Calculated properties

Calculations on HgGeO3 [R32] with DFT-PBE yield a formation energy of -0.91 eV per atom. With DFT-PBEsol, we obtain for 2H-SiC [P6$_3$mc] (input structure: wurtzite (B4)) (remark: doubtful: it includes the strain energy of another functional's geometry) a formation energy of -0.27 eV per atom. As measured, SiC (phase not stated) has a formation enthalpy of -65.3 kJ/mol (298 K, marked uncertain). With revPBE, we obtain for CuCoLa$_2$Sb$_4$ [P$\bar{4}$m2] (remark: doubtful) a formation energy of -0.60 eV per atom. With optB88-vdW, we obtain for TiLaNO$_2$ [I2$_1$2$_1$2$_1$] (remark: doubtful: it includes the strain energy of another functional's geometry) a formation energy of -3.03 eV per atom. With DFT-PBE, we obtain for B2 FeSi a formation energy of -0.45 eV per atom. As measured, FeSi (P213) has a formation enthalpy of -78.659 kJ/mol (298 K). With PBE+D3(BJ), we obtain for BiAs3Se2Te4 [R3m] a formation energy of -0.10 eV per atom. Calculations on SnGaBaH [P3m1] with MACE-MPA-0 (machine-learned potential) yield a formation energy of -0.54 eV per atom. Calculations on hexagonal AlYO$_3$ [P6$_3$/mmc] with TPSS yield a formation energy of -3.34 eV per atom. Experimentally, AlYO3 (perovskite, Pnma) has a formation enthalpy of -1813.4 kJ/mol (298 K).